When a surface Mo atom (bonded to 10 Mo, and to Cl and Ti of the adsorbate; 1.1 Å below the adsorbate-free surface's top heavy atom) beside reacted TiCl4 (split into Cl2Ti (on Mo and O) and 2 × Cl (on Mo)) on O-covered Mo(110) (0.50 ML, threefold sites, 2×1) (surface coverage 0.89 nm⁻²) is calculated with RPBE ΔSCF on r2SCAN+rVV10 geometries (remark: its lab check passed, but had no case like this; other products may be lower), the Mo 3d5/2 BE (vs. EF, one-point calibration to experiment) is 227.79 eV and the ΔEB(Mo 3d5/2) relative to the substrate line is -0.10 eV.

When mode I cleavage on (100) in Pt (space group Fm-3m) (cleaved between atomic layers spaced 1.97 Å apart) is calculated with r2SCAN meta-GGA (remark: a lower, probably false magnetic state was set aside), the broken-bond density is 51.5 per nm² and the longitudinal modulus along the plane normal is 328 GPa.

We ran harmonic transition-state theory on optB88-vdW//rev-vdW-DF2 on the reaction CO* → C* + O* on Al-terminated θ-CuAl2(001) precovered with 10.9 O per nm² (supercell area of 1.46 nm²) (remark: the same calculation in rev-vdW-DF2 missed its lab check on clean surfaces' barriers; the layer has a lower arrangement that the search missed; the saddle has no imaginary mode on a rigid slab; the surface itself rearranges; the layer rearranges into a higher form than its reference, and a lower one may exist; may include a further rebuilding of the surface; any barrier to entering the layer is left out; the saddle is mainly another motion than the bond's breaking) and found that its log10 γ (reaction probability per gas-phase collision with the surface, no blocking by the layer, 300 °C) is -0.1.

When interstitial B in diamond cubic Si (space group Fd-3m) (charge -1, C1 but nearly Cs symmetry, atom: the defect's B, with 4 Si as neighbours) is calculated with r2SCAN meta-GGA, the single-atom spring constant k_max along the stiffest direction with all other atoms clamped is 23.0 eV/Å², the intermediate principal value of the onsite force-constant tensor Φii (all other atoms clamped) is 10.4 eV/Å² and the lowest eigenvalue of the single-atom Hessian (all other atoms frozen) is 7.30 eV/Å².

We ran ωB97X-D3(BJ) on gaseous RhI4 (name: rhodium tetraiodide) and found that its shortest center-to-ligand Rh-I distance is 2.455 angstrom, its maximum centre-to-ligand Rh–I distance is 2.492 angstrom, its minimum I-Rh-I angle is 96 degrees and its largest ∠I–Rh–I is 144 degrees.

When the reaction [C2H3O2]* + Ru(C6H6)(chd) → [C2H3O2]Ru(C6H6)* + chd (Ru(C6H6)(chd) = (benzene)(1,3-cyclohexadiene)ruthenium) at a full inhibitor layer of acetic acid (bound by AcOH → C2H3O2* + ½ H2; 5.6 per nm²) on clean (100) surface of TiN (surface cell area 1.78 nm²) is calculated with rev-vdW-DF2//r2SCAN+rVV10 (remark: not checked against measurements; a spectator ligand has slipped on or left its metal), the adsorbed-product state energy with respect to the isolated reactants is 3.12 eV and the reaction energy including product desorption, relative to the separated reactants is 3.53 eV.

We ran RPBE//rev-vdW-DF2 on NO on a tetragonal MoSi2(110) surface terminated by both Mo and Si atoms (remark: the same calculation in rev-vdW-DF2 missed its lab check; some starts fell apart, so it may be short-lived) and found that its binding energy to the surface (negative if bound) is -2.31 eV and its formation energy taking NH3(g), H2O(g) and H2(g) as reference states is 1.79 eV.

When the reaction Si (adatom) + Ga (top layer) → Si (top layer) + Ga (adatom) (an adatom's exchange into the top layer) on clean (110) surface of GaP (1.25 nm² supercell) is calculated with HSE06-D3(BJ)//r2SCAN+rVV10 (remark: not checked against measurements), the barrier height is 0.84 eV, the reverse barrier is 1.83 eV and the max(Ej − Ei) over all states i and later states j of the reaction path is 0.84 eV.